Compound, Case, Theory, Result
protolytic elimination of HF from Al(NH₂)F₂ + NH₃ to form Al(NH₂)₂F in the gas phase, -, ωB97X-D3(BJ), reacting Al-F bond length in reactant 1 1.65 angstrom; BO_Mayer(Al–F) of the reacting bond in reactant 1 1.11; net charge on the Al atom in reactant 1 by Hirshfeld partitioning 0.75 e; internuclear distance of the reacting H–N bond in the second reactant 1.01 angstrom; BO_Mayer(H–N) of the reacting bond in reactant 2 1.00
pre-reaction complex of the gas-phase ligand exchange NbHF₄ + AlH₃ → NbH₂F₃ + AlH₂F, S = 0, ωB97X-D3(BJ), Al–F distance (bond formed in the reaction) 3.14 angstrom; Mayer bond order of the new Al–F bond made by the reaction 0.00